Simulation summary

[transition-state theory on PBE0-D3(BJ)] gas-phase reaction Ru(EtCp)(dmpd) + H2O → Ru(EtCp)(OH) + Hdmpd, dmpd: 2,4-dimethylpentadienyl (remark: not checked against measurements; the saddle lies below the separated products; the barrier from the reactants' complex may be much higher): common logarithm of the pseudo-unimolecular rate constant in s⁻¹ at 200 °C with the co-reactant at 100 Pa = -10.1, common logarithm of the pseudo-unimolecular rate constant in s⁻¹ at 300 °C with the co-reactant at 100 Pa = -6.5, common logarithm of the pseudo-unimolecular rate constant in s⁻¹ at 400 °C with the co-reactant at 100 Pa = -4.5
[r2SCAN+rVV10] hydroxylated β-Ga2O3(010), with 5.8 terminal OH and 5.8 bridging OH per nm², etch step *Ga + *OH + HF(g) → *Ga-F + H2O(g) (HF turning OH into H2O), 1.37 nm² cell: Ga–F distance of the newly created bond at the product geometry = 1.81 angstrom
[r2SCAN meta-GGA] a-In–Ga–Zn–O with cation ratio In:Ga:Zn = 3:1:1, O atom (bonded to 1 In, 1 Ga and 1 Zn; 2.22 Å from the defect) at interstitial H (charge +1; as a hydroxyl; nearest metals Zn at 2.5 Å, In at 2.7 Å, Zn at 2.7 Å, In at 2.8 Å and Zn at 2.8 Å) (remark: not checked against measurements; a learned potential made the glass; without the cell's charged background, about 0.2 eV higher per unit of positive charge; with the core hole its sign may differ): initial-state O 1s core-level binding energy shift relative to the O average in the defect-free film = 0.08 eV, ΔE_B(O 1s, initial state) with respect to the same site in the defect-free cell = 0.13 eV
[PBEsol (partly with r2SCAN force constants) + T-matrix and Boltzmann transport] sapphire (aluminum oxide), substitutional Co impurity at the Al site (CoAl), neutral, 1e20 defects/cm³, averaged over directions (remark: the same calculation in r2SCAN missed its lab check): κ_L (300 K, defect mass perturbation only) = 33.3 W/m·K, κ_lat at 300 K with the defect modeled as a pure force-constant perturbation = 35.3 W/m·K
[PBEsol ΔSCF on r2SCAN+rVV10 geometries] bare (0001)-oriented β-Si3N4 surface, surface Si atom (bonded to 3 N, and to N of the adsorbate; 0.1 Å below the adsorbate-free surface's top heavy atom) beside the adsorbed product of the step Hf(NEtMe)4 → Hf(NEtMe)3* + NEtMe*, coverage 0.67 per nm² (remark: its lab check passed, but had no case like this; the surface is metastable, as it has a lower form; the product may have lower forms): Si 2p3/2 core-level binding energy (CLBE, from the surface's pre-adsorption vacuum level, aligned to one measured peak) = 106.14 eV, ΔBE(Si 2p3/2) vs. the substrate peak = -0.59 eV
[DFT (PBEsol)] zirconium diboride (ZrB2) (P6/mmm), AlB2-type structure, in shear on (11-20) along [0001], other stresses relaxed (remark: past the first instability in r2SCAN): true stress in shear at 24.5% strain = 49.3 GPa, true stress in shear at 28% strain = 51.0 GPa, true stress in shear at 29.7% strain = 51.2 GPa, true stress in shear at 31.5% strain = 51.0 GPa, true stress in shear at 35% strain = 49.3 GPa
[PBEsol ΔSCF on r2SCAN+rVV10 geometries] amorphous SiO2 surface at a coverage of 4.1 OH per nm², Co atom (in a molecule with no bond to the surface; bonded to 7 C) of intact adsorbed CoCp(CO)2, coverage 0.69 per nm² (remark: its lab check passed, but had no case like this; one small patch, and a learned potential made the glass; the surface is metastable, as it has a lower form; its calibration, in a metal, may not carry over; less sure for a transition metal in a compound): Co 2p3/2 core-level binding energy (CLBE, from the surface's pre-adsorption vacuum level, aligned to one measured peak) = 786.20 eV
[BEEF-vdW on rescaled rev-vdW-DF2 geometries] hydrogen interstitial in the subsurface region of tetragonal MoSi2(112) (Si-terminated), the most weakly bound atom of an adsorbed layer of 9.7 H atoms/nm² (8 per cell), with the others left on the surface, most stable site 2.15 to 4.3 Å deep (remark: the same calculation in rev-vdW-DF2 missed its lab check on pure metals): ΔE relative to on-surface H = 1.23 eV